DFT results

DFT (r2SCAN) gives VGaSe₄ in P2₁2₁2, No. 18 a mean density of states in a window of roughly ±0.4 eV centred on EF of 0.540 states/eV per atom, a spin polarization near EF of 3.98 % and a maximum local spin moment of 1.865 μB.
DFT (r2SCAN) gives NbAg7 in Fm-3m a volume per atom of 18 Å³/atom.
DFT (PBEsol) predicts that CuRb₂Cl₃ in I4/mmm, No. 139 (remark: without LO-TO splitting) has a maximum zone-center phonon frequency (no LO-TO splitting) of 278 1/cm.
DFT (r2SCAN) gives CaSF₆ in C2/m, No. 12 a median optical transition energy of 9.092 eV.
DD-RSH-CAM predicts that Rb₂TeCl₄Br₂ in I4/mmm, No. 139 (fixed Cs₂TeCl₄Br₂ cell) has a calculated direct band gap of 4.678 eV.
hybrid DFT (HSE06) gives TaSr₅Sb₃O₁₅ in P3m1, No. 156 a calculated direct band gap of 2.848 eV.
hybrid DFT (HSE06) gives a two-dimensional structure of Ge₂SeTe (+3% uniaxial strain along the shortest lattice vector, other dimensions fixed) (remark: doubtful) an electron affinity (EA) of 3.6 eV.
In experiments on unstrained IrCr3 (Pm-3n), the band gap is 0 eV (a metal, no gap). r²SCAN+rVV10 gives A15 IrCr₃ (+3% isotropic strain within the (001) plane) a calculated Eg of 0.0 eV.
PET-OMAD-S+D3(BJ) (machine-learned potential) gives PbSnBeMgP₄ in Aem2, No. 39 a GH of 27.64 GPa, an E_Hill of 72.54 GPa, a highest Γ-point phonon frequency of the simulation cell of 579.9 1/cm, an E − E(I-4 ordering) of 18.30 meV atom⁻¹, a Poisson's ratio (Hill) of 0.312 and a vL (polycrystal) of 4.693 km s⁻¹.
SOGGA11 predicts that Ti4Pd4Cu4Ga2AlIn in I-42m has a mean density of states in a window of roughly ±0.4 eV centred on EF of 0.520 states/eV per atom.
B3LYP gives Ag2MnSiS4 in I-42m (spins 120° spiral) a maximum local spin moment of 4.198 μB and an energy difference ΔE with respect to the FM-initialised solution of -4.203 meV per Mn atom.
hybrid DFT (HSE06) gives PtPdV in Pmmn, No. 59 a calculated Eg of 0.0 eV.
rSCAN gives zinc-blende ZnSe in F-43m, No. 216 (zinc-blende starting geometry) (remark: doubtful: it includes the strain energy of another functional's geometry) an E − E_rocksalt of -334.6 meV atom⁻¹.
PET-MAD-S 1.6 (machine-learned potential) gives PdSr₂RaO₅ in Immm, No. 71 (+1.6% strain along [010], no Poisson relaxation) an E_strain of 2.093 meV atom⁻¹ and a σ (uniaxial, tension positive) of 2.658 GPa.
BEEF-vdW gives Ni₂Co₄Ir in R3m, No. 160 a mean density of states in a window of roughly ±0.2 eV centred on EF of 1.170 states/eV per atom, a spin polarization near EF of -50.72 % and a maximum local spin moment of 1.733 μB.
DFT (r2SCAN) gives MoW₄Ta₂ in R-3m, No. 166 (-1.2% uniaxial strain parallel to [0001]) a cell parameter a of 4.530 Å, a lattice constant c of 19.32 Å, a ρ of 17.30 g/cc, an average distance from each atom to its closest neighbor of 2.721 Å, a minimum distance from Mo to its nearest neighbors of 2.731 Å and a longest Mo bond length in the first coordination shell of 2.769 Å.